Simulation summary

uncovered (111) face of rhodium, band of the skeletal bend at N bonded to two C and two Rh (mixed with the symmetric Rh-N stretch of N bonded to two C and two Rh; rock of CH3 bonded to N; the higher in wavenumber of 2 such; one mode per cell) at the reacting site before the step NMe2* + H* → HNMe2 (earlier: HNMe2 dissociates at a bond to H), 1.0 nm² cell
functional: rev-vdW-DF2
remark: such values missed their lab check in r2SCAN+rVV10
harmonic frequency ω: 507 cm^-1

Si–Si bond-breaking reaction between OH⁻ and SiF3-Si(SiH3)2GeH3, a cluster model for SiGe, in water, 3 further explicit waters, etchant at 1 mol/L, associative path
functional: ωB97M-V/C-PCM//B3LYP-D4
remark: this method missed its lab check; no saddle was found, so a constrained structure stands in for it
ΔG‡(TS1) vs. separated reactants (Si–O formation + H transfer, 25 °C): 46.2 kJ/mol

Si(110) surface with each topmost Si atom bonded to one F atom, etch step F2(g) → F (on the site's neighbour Si) + F (on the site's own Si), with the surface's Si-Si parted (the first reaction of F2 near the Si-Si back bond of (*Si)(*SiF)2SiF), 1.25 nm² cell
functional: r2SCAN+rVV10
remark: this method missed its lab check on barriers; another bond may react more easily
activation energy from the adsorbed state: 0.14 eV
E(TS) − E(separated reactants): -0.02 eV
backward activation energy Ea,b: 7.04 eV
overall activation energy (maximum energy increase from any state to any subsequent state): 0.14 eV

the aqueous cleavage of the Si-N bond of Si(OH)3-NH2 (a cluster model of silicon nitride) by HF2⁻, 6 further explicit waters, etchant at 1 mol/L, associative path
functional: ωB97M-V/SMD//B3LYP-D4
remark: this method missed its lab check; the change with temperature is unreliable; ωB97M-V's Si-N barriers are far below those from measured etch rates
Gibbs free energy barrier at 80 °C (largest rise from the reactants or any preceding minimum): 34.6 kJ/mol
log10 of the Eyring rate constant per bond (s⁻¹) at 80 °C and 1 M etchant: 7.8

amorphous In-Ga-Zn oxide (In:Ga:Zn = 2:3:1), Ga atom (bonded to 4 O; 3.49 Å from the defect) at interstitial H (charge -1; as a hydroxyl; nearest metals Ga at 2.3 Å, Zn at 2.5 Å, In at 2.6 Å, Ga at 3.1 Å and In at 3.1 Å)
functional: DFT (r2SCAN)
remark: not checked against measurements; a learned potential made the glass; metals trap two of the electrons, and in HSE06 such forms are almost never as stable as charge +1; includes a lasting rearrangement of the glass; without the cell's charged background, about 0.2 eV higher per unit of positive charge; with the core hole its sign may differ
initial-state Ga 1s core-level binding energy shift relative to the Ga average in the defect-free film: -0.05 eV
Ga 1s binding energy shift in the initial-state approximation, relative to the same atom without the defect: -0.42 eV

NbAl3 (space group I4/mmm), interstitial B atom, most stable site, B next to 4 Al and 2 Nb
functional: DFT (r2SCAN)
B Bader charge: -2.99 e
volume of the B atom's Bader basin: 17.7 Å^3

P at the Σ11 (113)[1-10] symmetric tilt grain boundary in bcc Mo, substituting for Mo, 1.01 solute atoms per nm²
functional: PBEsol + Landauer transport
remark: the same calculation in r2SCAN missed its lab check on pure metals' clean boundaries; may not be converged
ΔγGB (specific resistance change from the clean GB): 0.024 fΩ m²
Sharvin-corrected specific resistance: 0.841 fΩ m²
mean electron reflectance: 51.4 %
Landauer conductance per unit area: 0.6119 ×10¹⁵ S/m²

Nb2N (space group P-31m), Zr migration by the vacancy mechanism, on Nb's site, paired with a vacancy of Nb
functional: RPBE on r2SCAN geometries
remark: the same calculation in r2SCAN missed its lab check
activation energy of diffusion at a fixed vacancy concentration: 2.97 eV

amorphous gallium zinc oxide with an atomic Ga:Zn ratio of 1:1, Ga atom (bonded to 4 O; to 5 O without the defect; 2.63 Å from the defect) at an O vacancy (charge +2; the missing O was bonded to 2 Ga and 1 Zn; nearest metals Zn at 1.6 Å, Ga at 2.2 Å, Ga at 2.6 Å, Zn at 3.2 Å and Ga at 3.3 Å)
functional: HSE06 on r2SCAN geometries
remark: such values missed their lab check; a learned potential made the glass; includes a lasting rearrangement of the glass
gallium-71 quadrupolar coupling C_Q: 15.9 MHz

4H-SiC (space group P63mc), complex formed by a Be atom occupying a Si lattice site and a Cl atom occupying a C lattice site, 4H polytype, charge -1, on the Si site with 4 C at 1.88 to 1.89 Å and the C site with 4 Si at 1.88 to 1.90 Å, atom: Si with 3 C at 1.85 Å and 3 Si at 2.47 to 2.49 Å, 2.6 Å from the defect
functional: r2SCAN ΔSCF
remark: such values missed their lab check; the frozen core may make Si's shifts 10 to 20% too large
Si 2p binding energy shift with respect to the corresponding site in the pristine bulk: -1.46 eV
Si 2p core-level binding energy shift relative to the average over Si sites in the perfect crystal: -1.48 eV
initial-state component of the silicon 2p XPS chemical shift, referenced to the same crystallographic site in the defect-free host: -1.00 eV
final-state term of the Si 2p CLS (referenced to the equivalent site in the defect-free bulk): -0.46 eV

bare Al(111), ordered monolayer of the carboxylic acid C5H10O2 (R-COOH → RCOO* + ½ H2, R = butyl)
functional: r2SCAN+rVV10 on rev-vdW-DF2 geometries
remark: not checked against measurements; a thicker slab binds a little more weakly; a small difference, which magnifies errors
reaction energy per additional molecule as coverage goes from 3.63 to 4.15 nm⁻² (negative if favourable): -1.7 eV
reaction energy per additional molecule as coverage goes from 4.15 to 4.84 nm⁻² (negative if favourable): -2.2 eV

amorphous indium gallium oxide with an atomic In:Ga ratio of 1:1, O atom (bonded to 1 In and 2 Ga; 3.57 Å from the defect) at an O vacancy holding two H (charge 0; as two H on metals; the missing O was bonded to 2 In and 1 Ga; nearest metals Ga at 1.7 Å, In at 2.2 Å, In at 2.2 Å, In at 3.6 Å and Ga at 3.7 Å)
functional: LAK on r2SCAN geometries
remark: such values missed their lab check; a learned potential made the glass
¹⁷O C_Q: 4.63 MHz

gaseous Sc(NMe2)(OH), name: (dimethylamido)(hydroxo)scandium
functional: ωB97M-V//ωB97X-D3(BJ)
remark: not checked against measurements
adiabatic electron affinity EA_ad: 0.65 eV

amorphous gallium zinc oxide with an atomic Ga:Zn ratio of 2:1, O atom (bonded to 2 Ga and 1 Zn at 1.80 to 1.99 Å) (the lower in coupling of 2 such), defect-free, quenched sample 3
functional: r2SCAN with semicore states
remark: such values missed their lab check; a learned potential made the glass
¹⁷O C_Q: -5.01 MHz

CoSi2 (space group Fm-3m), He migration by the interstitial mechanism, on the way He takes a site of Co and pushes that atom out, under 1 bar of He, as if the solution stayed dilute and no compound formed
functional: RPBE + harmonic transition-state theory on rescaled r2SCAN geometries and vibrations
remark: not checked against measurements; one saddle of the network is mostly a move of host atoms, with an assumed prefactor
log10 P (permeability in atoms/m/s, T = 100 °C): -42.5
log10 P (permeability in atoms/m/s, T = 400 °C): -16.3
log10 P (permeability in atoms/m/s, T = 800 °C): -4.1

β-Si3N4(0001) (NH2: 6.0 nm⁻², NH: 6.0 nm⁻²), etch step (*N)2(*NH)SiCl + H2O(g) → (*N)2(*NH)Si(OH) + HCl(g) (H2O replacing Cl), 1.50 nm² cell
functional: r2SCAN+rVV10
remark: not checked against measurements
energy of adsorption before reaction (negative = favourable): -0.44 eV
relative energy of the separated products (separated reactants = 0): 0.02 eV
reaction energy ΔE at the most favourable site found (isolated reactants to isolated products): -0.31 eV
energy change on forming the adsorbed products from the separated reactants: -0.29 eV

monoclinic Ga2O3, complex formed by a S atom occupying an O lattice site and a missing Ga atom, on the Ga site with 4 O neighbours at a mean 1.84 Å and the O site with 3 Ga neighbours at a mean 1.87 Å, net spin 0 μB at charge +3 and 1 μB at charge +2
functional: HISS + one-dimensional multiphonon theory with HSE06 coupling
remark: it has rearranged away from the named sites; the same atoms are lower as another defect; one charge is never the lowest (negative U); from an extrapolated curve; near or past the s-wave limit, so it only shows fast capture; such values missed their lab check badly, and real capture can be far faster
direct NMP electron capture cross section, 300 K, charge state +3: 8.3e-13 cm²

isolated slab with 6 metal-atom layers built from bulk ferroelectric Pca21 HfO2 in the (100) orientation, polar axis c, 1×2 cell, bare, doped with 2 Dy for Hf and 1 O vacancy per 51 Å² cell, dopants in the outermost cation layer
functional: one-shot HSE06 on r2SCAN+rVV10 orbitals and geometries
remark: not checked against measurements; the doped film is only metastable; the k-mesh can miss a band edge; 4f levels left out
ionization energy (IE) on the side nearer the dopant atoms: 7.39 eV
IE (face away from the dopants): 8.44 eV
E_vac − E_CBM at the surface near the dopants: 2.63 eV
EA (far face): 3.68 eV
calculated Eg (counting any surface states): 4.76 eV

hydroxylated monoclinic ZrO2(001), with 7.5 bridging OH per nm², reaction O-Ta(NMe2)4* + H2O → O-Ta(NMe2)3(OH)* + HNMe2 (co-reactant's ligand exchange; following O-H* + Ta(NMe2)5 → O-Ta(NMe2)4* + HNMe2; the grafted Ta is bonded to two O of the surface), 1.07 nm² cell
functional: rev-vdW-DF2//r2SCAN+rVV10
remark: not checked against measurements
pre-reaction adsorption energy (negative = energetically favorable): -0.63 eV
ΔE from infinitely separated reactants to infinitely separated products: -0.69 eV
ΔE_rxn (separated reactants → separated products, best site found): -1.39 eV

α-cristobalite SiO2(101) surface with 4.9 single silanol groups/nm², reaction Ge-O-H* + InMe3 → Ge-O-InMe2* + CH4 (next cycle's ligand exchange; following O-H* + GeCl4 → O-GeCl3* + HCl and then O-GeCl3* + H2O → O-GeCl2(OH)* + HCl and then O-GeCl2(OH)* + H2O → O-GeCl(OH)2* + HCl and then O-GeCl(OH)2* + H2O → O-Ge(OH)3* + HCl; the grafted Ge is bonded to one O of the surface), 1.63 nm² cell
functional: r2SCAN+rVV10
length of the newly formed In–O bond in the product: 2.12 angstrom

wurtzite ZnO(10-10) bearing 11.9 F per nm² after fluorination, surface Zn atom (bonded to 3 O, and to F of the adsorbate; 2.6 Å below the adsorbate-free surface's top heavy atom) beside reacted HF (split into F (on Zn) and H (on O)), coverage 0.75 per nm²
functional: PBEsol ΔSCF on r2SCAN+rVV10 geometries
remark: its lab check passed, but had no case like this; the surface is metastable, as it has a lower form; other products may be lower
EB(Zn 2p3/2) − EB(substrate Zn 2p3/2): 0.07 eV

amorphous 1:3:6 indium-gallium-zinc oxide, Ga atom (bonded to 4 O at 1.82 to 1.91 Å), defect-free, quenched sample 6
functional: LAK on r2SCAN geometries
remark: such values missed their lab check; a learned potential made the glass
gallium-71 quadrupolar coupling C_Q: 18.6 MHz

ZnTe (space group F-43m), complex formed by an Al atom occupying a Zn lattice site and an interstitial H atom, in its lowest form at each charge
functional: DFT (r2SCAN)
remark: the pair may not be bound; not checked against measurements
charge-state transition level (2+/0) referenced to the VBM: 0.15 eV
pressure coefficient of the energy separation from the VBM up to the (+2/0) level: -71 meV/GPa
pressure coefficient of the depth of the (+2/0) charge transition level below the conduction band edge: 172 meV/GPa

ferroelectric Pca21-phase Hf0.5Zr0.5O2 with uncompensated V_O (1.56% of O sites), clamped to the polar phase's (111) plane at +2% biaxial strain, in its own lowest orientation, one quasi-random Hf16Zr16O63 cell
functional: DFT (r2SCAN)
remark: not checked against measurements
min(apc, bpc, cpc): 5.094 angstrom
intermediate pseudocubic lattice constant: 5.104 angstrom
longest pseudocubic lattice parameter: 5.314 angstrom